amorphous SiO2 with 4.1 F per nm², etch step (*O)2SiF2 + HF(g) + NH3(g) → (*O)SiF3 + *OH + NH3(g) (HF breaking the Si-O back bond, with NH3 as the proton's relay; once the site has reacted with 1 HF), at the Si that starts bonded to F at 1.56, F at 1.57, O at 1.60 and O at 1.60 Å, whose 1.60 Å bond breaks, 1.45 nm² cell; HSE06-D3(BJ)//r²SCAN+rVV10 with a CCSD(T) cluster correction (remark: not checked against measurements; one patch of a glass that a learned potential made; one site of one small amorphous model; the surface is metastable, as it has a lower form); combined adsorption energy E<sub>ads</sub> of both molecules in the pre-reaction complex (negative if favourable) -0.98 eV; ΔE (separated reactants → separated products) -0.60 eV; reaction energy ΔE<sub>r</sub> (free reactants to adsorbed products, desorption excluded) -1.11 eV; desorption energy E<sub>des</sub> of the volatile product 0.51 eV
β-Si<sub>3</sub>N<sub>4</sub>(0001) with surface group densities of 6.0 nm⁻² for NH<sub>2</sub> and 6.0 nm⁻² for NH, etch step (*N)2(*NH)SiF + HF(g) + H2O(g) → (*N)2SiF2···*NH2 + H2O(g) (HF adding across the Si-N back bond (to *NH), with H2O as the proton's relay; biaxially strained by -4%), simulation cell of 1.38 nm²; RPBE//r²SCAN+rVV10 (remark: not checked against measurements); combined adsorption energy E<sub>ads</sub> of both molecules in the pre-reaction complex (negative if favourable) -0.62 eV
Ge(100)(2×1) with two H atoms per dimer (one on each Ge), etch step (*Ge)2GeF2 + HF(g) + NH3(g) → (*Ge)GeF3 + *GeH + NH3(g) (HF breaking the Ge-Ge back bond, with NH3 as the proton's relay; once the site has reacted with 1 HF), simulation cell of 1.28 nm²; HSE06-D3(BJ)//r²SCAN+rVV10 with a ωB97M-V cluster correction (remark: not checked against measurements); combined adsorption energy E<sub>ads</sub> of both molecules in the pre-reaction complex (negative if favourable) -1.06 eV; ΔE (separated reactants → separated products) -0.09 eV; reaction energy ΔE<sub>r</sub> (free reactants to adsorbed products, desorption excluded) -0.38 eV; desorption energy E<sub>des</sub> of the volatile product 0.30 eV
Si(110), with one H on each top Si atom, etch step (*Si)(*SiH)2SiF + HF(g) + H2O(g) → (*Si)(*SiH)SiF2 + *SiH2 + H2O(g) (HF breaking the Si-Si chain bond, with H2O as the proton's relay), 1.25 nm² cell; HSE06-D3(BJ)//r²SCAN+rVV10 with a ωB97M-V cluster correction (remark: not checked against measurements); combined adsorption energy E<sub>ads</sub> of both molecules in the pre-reaction complex (negative if favourable) -0.76 eV; ΔE (separated reactants → separated products) -0.44 eV; reaction energy ΔE<sub>r</sub> (free reactants to adsorbed products, desorption excluded) -0.62 eV; desorption energy E<sub>des</sub> of the volatile product 0.18 eV
H<sub>2</sub>S-covered zinc-blende ZnS(110) (one H<sub>2</sub>S per top Zn), a third of them dissociated into SH and H, etch step *Zn + *SH + HF(g) + HF(g) → *Zn-F + HF(g) + H2S(g) (HF turning SH into H2S, with a second HF as the proton's relay), surface area of 1.22 nm² per cell; rev-vdW-DF2//r²SCAN+rVV10 (remark: not checked against measurements; the reference surface relaxed to a lower form); combined adsorption energy of the two reactant molecules before reaction (negative = exothermic) -0.91 eV; ΔE<sub>rxn</sub> (separated reactants → separated products, most favourable site found) 0.13 eV
amorphous Si2N2O with 1.7 NH2, 3.4 OH and 3.4 NH per nm², etch step (*NH)2(*O)Si(OH) + HF(g) + H2O(g) → (*NH)2(*O)SiF + H2O(g) + H2O(g) (HF replacing OH, with H2O as the proton's relay), at the Si that starts bonded to O at 1.62, O at 1.66, N at 1.70 and N at 1.73 Å, whose 1.62 Å bond breaks, 1.18 nm² cell; r²SCAN+rVV10 (remark: not checked against measurements; one patch of a glass that a learned potential made; one site of one small amorphous model; the surface is metastable, as it has a lower form); combined adsorption energy E<sub>ads</sub> of both molecules in the pre-reaction complex (negative if favourable) -1.68 eV
hydroxylated monoclinic ZrO2(001), with 7.5 bridging OH per nm², etch step *Zr + *OH + HF(g) + H2O(g) → *Zr-F + H2O(g) + H2O(g) (HF turning OH into H2O, with H2O as the proton's relay), 1.07 nm² cell; RPBE//r²SCAN+rVV10 (remark: not checked against measurements); combined adsorption energy E<sub>ads</sub> of both molecules in the pre-reaction complex (negative if favourable) -0.51 eV; ΔE (separated reactants → separated products) -0.27 eV; reaction energy ΔE at the most favourable site found (isolated reactants to isolated products) -0.59 eV; reaction energy ΔE<sub>r</sub> (free reactants to adsorbed products, desorption excluded) -0.35 eV
H-covered Si<sub>0.5</sub>Ge<sub>0.5</sub>(100) surface (2×1, 1 H on each dimer atom), etch step (*Ge)(*Si)(*SiH)GeF + HF(g) + H2O(g) → (*Ge)(*SiH)GeF2 + *SiH + H2O(g) (HF breaking the Ge-Si back bond, with H2O as the proton's relay), Ge site, starting neighbours F 1.77 Å, Si 2.40 Å, Si 2.47 Å, Ge 2.44 Å, the 2.40 Å bond breaks, 1.22 nm² surface cell; HSE06-D3(BJ)//r²SCAN+rVV10 with a ωB97M-V cluster correction (remark: not checked against measurements; one random arrangement of the alloy); combined adsorption energy E<sub>ads</sub> of both molecules in the pre-reaction complex (negative if favourable) -0.95 eV; ΔE (separated reactants → separated products) -0.08 eV; reaction energy ΔE<sub>r</sub> (free reactants to adsorbed products, desorption excluded) -0.52 eV; desorption energy E<sub>des</sub> of the volatile product 0.44 eV